Computed values

According to r2SCAN+rVV10, the reaction Ru(tmm)(CO)3 → Ru(tmm)(CO)2* + CO* (Ru(tmm)(CO)3 = tricarbonyl(trimethylenemethane)ruthenium) at a full inhibitor layer of acetylacetone (enol) (bound by Hacac → C5H7O2* + ½ H2; 2.7 per nm²) on bare Co(0001) (1.47 nm² cell) (remark: not checked against measurements; from a constrained structure, not a true saddle; the inhibitors move aside, over an unknown barrier) has an ETS relative to the separated reactants of 1.31 eV, a transition-state energy relative to the adsorbed state of 1.85 eV and an ETS(inhibited) − ETS(uninhibited), each at its best site of 3.99 eV.
At the optB88-vdW//r2SCAN+rVV10 level, the reaction Ru(chd)(CO)3 → Ru(chd)(CO)2* + CO (Ru(chd)(CO)3 = tricarbonyl(1,3-cyclohexadiene)ruthenium) at a full inhibitor layer of bis(dimethylamino)dimethylsilane (bound by SiMe2(NMe2)2 + H* → SiC4H12N* + C2H7N; 2.1 per nm²), less one molecule per cell, on amorphous SiO2 surface with an OH density of 4.1 nm⁻² (surface cell area 1.45 nm²) (remark: not checked against measurements; one patch of a glass that a learned potential made; the reference layer relaxed to a lower form; the slab has a lower form) shows an ETS relative to the separated reactants of 0.58 eV, a transition-state energy relative to the adsorbed state of 1.52 eV, an ETS(inhibited) − ETS(uninhibited), each at its best site of 0.00 eV, a final-state energy with products adsorbed, relative to reactants at infinite separation of 0.35 eV and a net reaction energy with reactants and products at infinite separation of 0.67 eV.
At the HSE06-D3(BJ)//r2SCAN+rVV10 level, the reaction HfCl4 → HfCl3* + Cl* at a full inhibitor layer of aniline (bound by aniline + OH* → C6H6N* + H2O; 3.6 per nm²), less one molecule per cell, on OH-covered wurtzite CoO(0001) (5.7 bridging OH/nm²) as a model for the native oxide on Co (surface cell area 1.40 nm²) (remark: not checked against measurements) shows an ETS relative to the separated reactants of -2.74 eV, a transition-state energy relative to the adsorbed state of 0.19 eV, an ETS(inhibited) − ETS(uninhibited), each at its best site of 0.23 eV and a final-state energy with products adsorbed, relative to reactants at infinite separation of -2.86 eV.
According to rev-vdW-DF2//r2SCAN+rVV10, the reaction AlCl3 → AlCl2* + Cl* at a full inhibitor layer of aniline (bound by aniline → C6H6N* + ½ H2; 2.0 per nm²) on clean W(110) (surface cell area 1.48 nm²) (remark: not checked against measurements) has an ETS relative to the separated reactants of -2.24 eV, a transition-state energy relative to the adsorbed state of 0.27 eV and a final-state energy with products adsorbed, relative to reactants at infinite separation of -2.65 eV.